## Rb2LiBi (Cmcm)
HSE06 results
theoretical energy band gap: 0.80 eV

## monoclinic Mn2CdHgS3Se (Pm), using the Zn2CdHgS3Se cell parameters
r²SCAN results
min. optical phonon freq. at Γ (imag. as negative): 14.24 cm⁻¹

## orthorhombic HfTi2N2 (Immm)
HSE06 results
min. optical phonon freq. at Γ (imag. as negative): 157.4 cm⁻¹

## hexagonal Nb2ZnC (P6_3/mmc), (10-10) in-plane biaxial strain of +2%, no out-of-plane cell relaxation
PET-OMat-S (machine-learned potential) results
E_strain: 11.32 meV atom⁻¹
mean biaxial stress (tension positive): 5.775 GPa

## rhombohedral Zr3BN (R-3)
BLYP results
remark: doubtful: it includes the strain energy of another functional's geometry
E_f: -0.85 eV atom⁻¹

## orthorhombic Pt3Au6Zn2Hg (Cmm2)
r²SCAN results
mean interatomic distance between mercury and its 12 nearest neighbouring atoms: 2.852 Å

## tetragonal NiCu6Zn (P4/mmm)
optB88-vdW results
mean density of states in a window of roughly ±0.2 eV centred on EF: 0.341 states/eV per atom

## cubic Cd4Se3O (P-43m)
r²SCAN results
theoretical energy band gap: 0.26 eV